First-principles data

r2SCAN+rVV10 with HSE06 band edges gives a Si interstitial defect (Si_i) in 2H-molybdenum diselenide (remark: a lower state may be missing) a (+2/0) thermodynamic transition level above the valence band edge of 0.66 eV, a (+2/0) thermodynamic transition level below the conduction band edge of 0.74 eV, a (0/-2) thermodynamic transition level above the valence band edge of 1.07 eV and a (0/-2) thermodynamic transition level below the conduction band edge of 0.32 eV.

ωB97X-D3(BJ) predicts that gaseous W(CF3)Cl5⁻ (doublet, anion of: pentachloro(trifluoromethyl)tungsten) has a ZPVE of 0.540 eV.

transition-state theory on rev-vdW-DF2//r2SCAN+rVV10 gives the reaction MoCp2H2 → C10H11Mo* + H* (by C-H scission; MoCp2H2 = bis(cyclopentadienyl)dihydridomolybdenum) at a full inhibitor layer of acetic acid (bound by AcOH → C2H3O2* + ½ H2; 7.4 per nm²), less one molecule per cell, on clean W(110) (supercell area 1.48 nm², p_gas = 10 Pa) (remark: not checked against measurements; a higher saddle may lie on the way; with estimated vibrations) an activation energy for reaction out of the adsorbed state from the Arrhenius equation at 250 °C of 3.27 eV, a lg(k/s⁻¹) for the reaction starting from the adsorbed state, 250 °C of -19.3 and a log10 of the reaction probability per impingement at T = 250 °C of -33.8.

r2SCAN-D4//ωB97X-D3(BJ) predicts that the prereaction complex for gas-phase formation of Mo(CH3O)Cl4 and HCl from MoCl5 and CH3OH by protonolysis (S = 1/2) (remark: not checked against measurements) has an enthalpy relative to the separated reactants at 298 K of -67.4 kJ mol⁻¹.

transition-state theory on rev-vdW-DF2//r2SCAN+rVV10 gives the reaction O-H* + Ru(EtCp)2 → O-Ru(EtCp)* + EtCpH (Ru(EtCp)2 = bis(ethylcyclopentadienyl)ruthenium) at a full inhibitor layer of bis(dimethylamino)dimethylsilane (bound by SiMe2(NMe2)2 + H* → SiC4H12N* + C2H7N; 0.7 per nm²) on methylated amorphous SiO2 with 2.8 Si-CH3/nm² and 1.4 OH/nm² (model of SiOCH) (supercell area 1.45 nm², p_gas = 10 Pa) (remark: not checked against measurements; an unconfirmed saddle; one patch of a glass that a learned potential made; the slab may have a lower form; with estimated vibrations) a log10 of the site-normalized net reaction rate in s⁻¹ at 150 °C, with competing channels neglected of -23.9, a log10 of the site-normalized net reaction rate in s⁻¹ at 250 °C, with competing channels neglected of -18.5 and a log10 of the site-normalized net reaction rate in s⁻¹ at 350 °C, with competing channels neglected of -15.0.

r2SCAN+rVV10 gives hydroxylated monoclinic ZrO2(-111) with 4.5×10¹⁴ bridging OH/cm², after adsorbing 1.5×10¹⁴ HF/cm² (1.33 nm² supercell) (remark: a rebuilt layer, which a real surface needn't reach; from a provisional projection) an average O-Zr back-bond ICOHP before surface modification (bonds that stay intact, surface O that receives 1 added H) of -2.55 eV and a ⟨ICOHP⟩ of intact O–Zr backbonds, after modification, surface O with 1 added H of -2.82 eV.

DFT (r2SCAN) predicts that interstitial H near the interface of amorphous HfO2 on amorphous InGa3Zn2O8 (1.9 Å into the amorphous InGa3Zn2O8 from interface 2, bonded to 1 O at charge +1, bonded to 1 In at charge -1) (remark: one site in one model; one charge is only metastable; includes a wider rearrangement of the stack; the same calculation in HSE06 missed its lab check) has a trap energy ET − EV for the +1/-1 transition, with respect to the a-InGa3Zn2O8 valence band of 2.79 eV.

r2SCAN+rVV10 predicts that isobutene adsorbed on hydroxylated α-Al2O3(0001), with 15.3 bridging OH per nm² (coverage 0.73 per nm², intact) has a surface deformation energy of 0.01 eV, a molecular deformation energy on adsorption of 0.00 eV, an interaction energy of the deformed adsorbate and surface of -0.52 eV and a dispersion component of the adsorption energy from the nonlocal correlation functional of -0.27 eV.

DD-PBE0 gives interstitial O in amorphous In-Ga oxide (In:Ga = 2:1) (at a site where it rests at charge 0 as a peroxide ion, with O bonded to In at 2.12 Å, In at 2.19 Å, and O bonded to In at 2.22 Å, In at 2.25 Å, In at 2.35 Å) (remark: a learned potential made the glass; not checked against measurements, and a related check on crystals missed; one site in one model) a (0/-2) thermodynamic transition level below the conduction band edge of 1.09 eV and a (0/-2) thermodynamic transition level above the valence band edge of 2.23 eV.

ωB97X-D3(BJ) gives the gas-phase oxidative addition Co(CH2CHCH2)(CO)2 + SiH2Cl2 → CoH(CH2CHCH2)(SiHCl2)(CO)2 a Co partial charge in the first reactant (Hirshfeld scheme) of -0.01 e, a separation between the Si and H atoms of the second reactant's reacting bond of 1.47 Å, a Si–H Mayer bond order in the second reactant (reacting bond) of 0.94 and a q(Si) (Hirshfeld, second reactant) of 0.35 e.

rev-vdW-DF2 predicts that adsorbed atomic I on Si-terminated NbSi2(10-12) has a ΔE_ZPE,ads of 0.02 eV, a net charge of the adsorbed species by Bader analysis of -0.40 e, an adsorption-induced work function shift Δφ for a surface area of 1.53 nm² per adsorbate of -0.15 eV and a highest-frequency harmonic mode of the adsorbate of 121 cm-1.

DFT (r2SCAN) gives a free-standing 3 nm thick (100) film of Mo (space group Im-3m) (19 atomic layers, 300 K, current along [011]) (remark: not checked against measurements) a ballistic electrical conductance per unit width with a rigid -0.2 eV shift of the Fermi level of 33.2 G₀/nm, a ballistic electrical conductance per unit width with a rigid -0.1 eV shift of the Fermi level of 29.5 G₀/nm, a ballistic electrical conductance per unit width with a rigid +0.1 eV shift of the Fermi level of 31.3 G₀/nm and a ballistic electrical conductance per unit width with a rigid +0.2 eV shift of the Fermi level of 34.8 G₀/nm.